{"compound": "ordered Zn0.75Hg0.25S0.75Se0.25", "space_group": "Pm, #6", "method": "PBEsol", "remark": "doubtful", "mean clamped-ion dielectric constant": 7.451, "long-wavelength refractive index n∞ averaged over polarisation directions": 2.730}
{"compound": "LuRb2CsI6", "space_group": "R3, #146", "method": "r²SCAN+D3(BJ)", "mean clamped-ion dielectric constant": 2.849, "long-wavelength refractive index n∞ averaged over polarisation directions": 1.688, "extraordinary minus ordinary refractive index": -0.003}
{"compound": "SnHgNa2SeS3", "space_group": "P1, #1", "method": "r2SCAN", "mean clamped-ion dielectric constant": 4.790, "long-wavelength refractive index n∞ averaged over polarisation directions": 2.189}
{"compound": "InAgLiCl3", "space_group": "Imm2, #44", "method": "PBEsol", "mean clamped-ion dielectric constant": 4.628, "long-wavelength refractive index n∞ averaged over polarisation directions": 2.151}
{"compound": "ordered BeTe0.5Se0.5", "space_group": "Cmmm, #65", "method": "LDA", "mean clamped-ion dielectric constant": 6.591, "long-wavelength refractive index n∞ averaged over polarisation directions": 2.567}
{"compound": "PdTlRbF3Br", "space_group": "Pm, #6", "method": "PBEsol", "mean clamped-ion dielectric constant": 3.410, "long-wavelength refractive index n∞ averaged over polarisation directions": 1.847}
{"compound": "ordered Cs2SiAs0.5P1.5", "space_group": "Cm, #8", "method": "PBEsol", "mean clamped-ion dielectric constant": 5.992, "long-wavelength refractive index n∞ averaged over polarisation directions": 2.448}
{"compound": "In2LiAgSe4", "space_group": "I-4, #82", "system": "at the lattice parameters of NaLiIn2Se4", "method": "r2SCAN", "remark": "doubtful", "mean clamped-ion dielectric constant": 6.326, "long-wavelength refractive index n∞ averaged over polarisation directions": 2.515}
{"compound": "InAgC4N4", "space_group": "P-43m, #215", "method": "r²SCAN+D3(BJ)-ATM", "mean clamped-ion dielectric constant": 2.191, "long-wavelength refractive index n∞ averaged over polarisation directions": 1.480, "extraordinary minus ordinary refractive index": 0.000}
{"compound": "GaKO2", "space_group": "P63/mmc, #194", "method": "AK13", "mean clamped-ion dielectric constant": 3.265, "long-wavelength refractive index n∞ averaged over polarisation directions": 1.807, "extraordinary minus ordinary refractive index": -0.092}
{"compound": "PdLi2F3Cl", "space_group": "Amm2, #38", "method": "r2SCAN", "remark": "doubtful", "mean clamped-ion dielectric constant": 3.277, "long-wavelength refractive index n∞ averaged over polarisation directions": 1.810}
{"compound": "ordered Mg0.4Zn0.6Te", "space_group": "R3m, #160", "method": "r²SCAN+D3(BJ)", "mean clamped-ion dielectric constant": 6.540, "long-wavelength refractive index n∞ averaged over polarisation directions": 2.557}
{"compound": "Na3TeF", "space_group": "Pm-3m, #221", "system": "uniaxial strain ε = +2.4% along [111]", "method": "EV93", "mean clamped-ion dielectric constant": 3.856, "long-wavelength refractive index n∞ averaged over polarisation directions": 1.964, "extraordinary minus ordinary refractive index": 0.019}
{"compound": "Ga2GeSe", "space_group": "I-42d, #122", "method": "r²SCAN+D3(BJ)", "remark": "doubtful", "mean clamped-ion dielectric constant": 12.07, "long-wavelength refractive index n∞ averaged over polarisation directions": 3.475}
{"compound": "ordered In0.5Ga0.375Al0.125P", "space_group": "P-4m2, #115", "method": "PBEsol", "remark": "doubtful", "mean clamped-ion dielectric constant": 10.73, "average lattice thermal conductivity at room temperature [W m⁻¹ K⁻¹]": 35.15, "κL perpendicular to c at room temperature [W m⁻¹ K⁻¹]": 40.55, "lattice thermal conductivity in the c direction at room temperature [W m⁻¹ K⁻¹]": 24.36, "average lattice thermal conductivity of the isotopically pure crystal at room temperature [W m⁻¹ K⁻¹]": 35.81, "long-wavelength refractive index n∞ averaged over polarisation directions": 3.276}
{"compound": "Hg2Cd2BeSe5", "space_group": "I-4m2, #119", "method": "AK13", "remark": "doubtful", "mean clamped-ion dielectric constant": 7.016, "long-wavelength refractive index n∞ averaged over polarisation directions": 2.649}